At the CCSD(T)//ωB97X-D3(BJ) level, the gas-phase proton-transfer reaction WH<sub>3</sub>Cl<sub>3</sub> + H<sub>2</sub> → WH<sub>4</sub>Cl<sub>2</sub> + HCl (remark: the same calculation in ωB97M-V missed its lab check on transition metals' reaction enthalpies) shows a molar reaction enthalpy Δ<sub>r</sub>H at T = 298 K of 94.6 kJ/mol.
At the r²SCAN on HSE06 geometries level, a zinc–gallium defect pair (Zn<sub>Al</sub>–Ga<sub>Al</sub>) in wurtzite aluminum nitride (charge +1, spin 1, about Cs symmetry, nucleus: N with 3 Al at 1.87 to 1.91 Å and 1 Zn at 1.93 Å, 3.27 Å from the atom with the most spin, mean of 2 alike) shows a ¹⁴N nuclear quadrupole coupling constant of 1.55 MHz and an integrated spin magnetization in the atom's Voronoi volume of 0.167 electrons.
At the HISS level, an O vacancy with added H near the Al<sub>2</sub>O<sub>3</sub>/GaN(0001) interface (4.8 Å inside the a-Al<sub>2</sub>O<sub>3</sub> layer, measured from interface 1 with the Ga-face (0001) of GaN) (remark: one site in one model; a metastable level in HSE06; includes a wider rearrangement of the stack; the same calculation in HSE06 missed its lab check) shows a (0/-1) charge transition level above the VBM of GaN of 3.43 eV.
At the RPBE//r²SCAN+rVV10 level, the reaction Y(TMEDA)* + 3 F* → Y vacancy + YF3(TMEDA)(g) (TMEDA = tetramethylethylenediamine) at a top Y atom (originally bonded to 3 O and 3 F) on fluorinated bixbyite Y2O3(111), with 3.1 F per nm² (1.94 nm² cell) (remark: not checked against measurements) shows an etch product desorption energy of 4.00 eV.
According to r2SCAN, tungsten carbide (WC) (space group P-6m2, no. 187) (structure type WC, compressive load ∥ [10-10], other σ<sub>ij</sub> = 0) has a length of the most stretched W–C bond at 10% compressive strain of 2.202 Å, a length of the most stretched W–C bond at 12% compressive strain of 2.206 Å and a length of the most stretched W–C bond at 14% compressive strain of 2.213 Å.
According to r2SCAN, an In atom (neighbours O at 2.10, 2.12, 2.13, 2.14 and 2.37 Å; nearest metal In at 3.11 Å; 2.0 Å from the defect) with the most spin in its sphere at an O vacancy with one H 3.6 Å away (charge 0; as H on metal; the missing O was bonded to 4 In; the metals nearest to the vacant site are In at 2.0 Å, In at 2.2 Å, In at 2.4 Å, In at 2.5 Å and In at 3.5 Å) in amorphous In-Zn mixed oxide with a molar In-to-Zn ratio of 5:1 (remark: a learned potential made the glass; it may ionize in a larger cell; this form is never the stable one in HSE06) has a s-channel spin population in the atom's projector augmented-wave sphere of 0.045 electrons, an α minus β p-electron population in the atom's PAW sphere of 0.036 electrons and a d-orbital spin population in the atom's PAW sphere of 0.010 electrons.
According to LAK on r²SCAN geometries, an O atom (bonded to 3 In at 2.01 to 2.20 Å) in amorphous In-Ga mixed oxide with a molar In-to-Ga ratio of 3:1 (no defects, quench #5) (remark: such values missed their lab check; a learned potential made the glass) has an electric quadrupole coupling constant C_Q of the O-17 nucleus of 4.31 MHz.
At the ωB97M-V//ωB97X-D3(BJ) level, the gas-phase protolysis Nb(N(CH<sub>3</sub>)<sub>2</sub>)5 + HI → Nb(N(CH<sub>3</sub>)<sub>2</sub>)4I + HN(CH<sub>3</sub>)<sub>2</sub> (remark: this method missed its lab check on transition metals' reaction enthalpies) shows a molar reaction enthalpy Δ<sub>r</sub>H at T = 298 K of -100.1 kJ/mol, a reaction free energy ΔG at 100 °C and 1 bar of -118.6 kJ/mol, a reaction free energy ΔG at 200 °C and 1 bar of -122.4 kJ/mol, a reaction free energy ΔG at 300 °C and 1 bar of -125.9 kJ/mol and a reaction free energy ΔG at 400 °C and 1 bar of -129.0 kJ/mol.
At the rev-vdW-DF2 level, the band of the twist of SiH2 bonded to two O (mixed with the bend of OH bonded to two Zn; one mode per cell) at the reacting site after the step O-H* + O-SiH2(NHtBu)* → (O)2SiH2* + tBuNH2 (earlier: SiH2(NHtBu)2 binds at O-H and loses NHtBu as tBuNH2) on amorphous InGaZnO<sub>4</sub> surface with 6.9 OH groups per nm² (A<sub>cell</sub> = 1.2 nm²) (remark: such values missed their lab check in r2SCAN+rVV10; one small patch, and a learned potential made the glass; the product may have lower forms) shows a harmonic normal-mode frequency of 713 cm⁻¹.
At the r2SCAN level, vacancy-mediated migration of scandium in trinickel silicide (Ni<sub>3</sub>Si) (space group Pm-3m, no. 221) (initial configuration Sc on Ni site plus V(Ni), ground-state pair has Sc shifted to the Si site) (remark: this method missed its lab check; an upper bound) shows an E<sub>a</sub> for diffusion at constant c<sub>v</sub> of 0.84 eV.
At the PW6B95-D3(BJ)//ωB97X-D3(BJ) level, the reactant complex (RC) for TaBr<sub>5</sub> + CH<sub>3</sub>CH(CH<sub>3</sub>)OH → Ta(CH<sub>3</sub>CH(CH<sub>3</sub>)O)Br<sub>4</sub> + HBr (protolysis, gas phase) (singlet state) (remark: not checked against measurements) shows a ΔH(298 K) relative to separated reactants of -92.4 kJ/mol.
At the rev-vdW-DF2 level, an ordered monolayer of the carboxylic acid C12H24O3 (R-COOH → RCOO* + H*, R = 11-hydroxyundecyl, H* on a surface anion) on rutile SnO<sub>2</sub>, clean (110) surface (remark: this kind of calculation missed its lab check; sensitive to the slab's thickness; at one density or more, not every molecule is bonded to the surface; at one density or more, protons moved, so the layer isn't quite the equation's product) shows a grafting density σ with minimum energy per molecule (σ = 2.33, 3.11 or 4.66) of 2.33 molecules/nm².
According to r²SCAN ΔSCF on r²SCAN+rVV10 geometries, a surface Ga atom (bonded to 3 N, and to Cl of the adsorbate; level with the adsorbate-free surface's top heavy atom; one of 2 alike) beside intact adsorbed HfCl4 on bare GaN(10-10) (coverage 1.01 per nm²) (remark: its lab check passed, but had no case like this; its calibration, in a metal, may not carry over) has a Ga 2p3/2 binding energy (referenced to the vacuum level of the adsorbate-free surface, calibrated to one measured line) of 1121.97 eV.
At the PBEsol level, the band of the bend of CH bonded to two C and Ru (the 2nd highest in wavenumber of 6 such; one mode per cell) at the reacting site after the step RuCp2 → Ru(C5H5)* + C5H5* on bare tantalum (110) substrate (A<sub>cell</sub> = 1.2 nm²) (remark: such values missed their lab check in r2SCAN+rVV10; the product may have lower forms) shows a harmonic normal-mode frequency of 1223 cm⁻¹.
According to LAK on r²SCAN geometries, a Ga atom (bonded to 4 O; 3.99 Å from the defect) at an O vacancy (charge 0; the missing O was bonded to 2 In, 1 Ga and 1 Zn; nearest metals In at 1.7 Å, Ga at 1.8 Å, Zn at 2.2 Å, In at 2.4 Å and In at 3.4 Å) in amorphous In-Ga-Zn oxide (In:Ga:Zn = 3:2:1) (remark: such values missed their lab check; a learned potential made the glass) has a ⁷¹Ga QCC (C_Q) of 11.2 MHz.
According to LAK on r²SCAN geometries, an O atom (bonded to 2 In and 1 Ga at 1.82 to 2.09 Å) in amorphous 3:1:1 indium-gallium-zinc oxide (no defects, quench #7) (remark: such values missed their lab check; a learned potential made the glass) has an electric quadrupole coupling constant C_Q of the O-17 nucleus of 4.66 MHz.